When Co2LuB2 [I4/mmm] is calculated with DFT-r2SCAN, the volume is 11 Å³/atom. We ran PBEsol, with HSE06's band energies on BeNaN [P4/nmm] (carriers: electrons) and found that its electrons' density-of-states mass on HSE06's bands is 0.56 mₑ. We ran DFT-r2SCAN on Ga2Ir3La [P6/mmm] and found that its formation energy is -0.7 eV/atom. When CuDy3GeSe7 [P63] is calculated with DFT-r2SCAN, the formation energy is -1.5 eV/atom. We ran DFT-HSE06 on ordered In2Ge0.5Si0.5S2 [P3m1] and found that its net magnetic moment is 0.0 μB/atom. We ran r2SCAN, averaged at 300 K on smithsonite (zinc carbonate) and found that its mean hole mass is 1.82 mₑ. When ZnLa2O2S2 [P42/nmc] is calculated with DFT-r2SCAN, the formation energy is -2.7 eV/atom. When ordered AuBr0.5Cl0.5 [Cmm2] (temperature: 300, carriers: holes, doping: 19) is calculated with r2SCAN's bands with HSE06's correction to the gap (with spin-orbit coupling), the theoretical band gap with spin-orbit coupling is 2.45 eV. When PtI2Br2 [Cmmm] is calculated with rev-vdW-DF2, the formation energy is -0.2 eV/atom. When K2HfB2O6 [P-3m1] is calculated with HSE06, on the structure from r2SCAN, of the electrons alone, at long wavelengths, the birefringence in HSE06 is 0.164 and the refractive index in HSE06 is 1.639. When LiYMg2Sn2 [P-3m1] is calculated with DFT-r2SCAN, the formation energy is -0.5 eV/atom. When BiTl2Au3 [P3m1] is calculated with r2SCAN with spin-orbit coupling, the mean spin splitting at the Fermi level in r2SCAN is 164 meV.